[HSE06 hybrid DFT] α-Al2O3 (R-3c), Mg on Al's site next to Zr on Al's site, charge -1, spin 1/2, about C1 symmetry, nucleus: Al with 6 O at 1.84 to 2.01 Å, 3.52 Å from the atom with the most spin (remark: the isotropic part lacks core polarization): aluminum-27 A-tensor principal value closest to zero = 22.5 MHz, aluminum-27 A-tensor principal value ranked second by magnitude = 22.8 MHz, principal ²⁷Al hyperfine coupling of largest magnitude = 26.7 MHz
[HSE06 hybrid DFT] w-AlN, Y–Zr defect pair (YAl–ZrAl), charge 0, spin 1/2, about Cs symmetry, nucleus: Al with 4 N at 1.82 to 1.91 Å, 3.29 Å from the atom with the most spin, mean of 2 alike (remark: the isotropic part lacks core polarization): aluminum-27 A-tensor principal value closest to zero = 2.41 MHz, aluminum-27 A-tensor principal value ranked second by magnitude = 3.12 MHz, principal ²⁷Al hyperfine coupling of largest magnitude = 5.57 MHz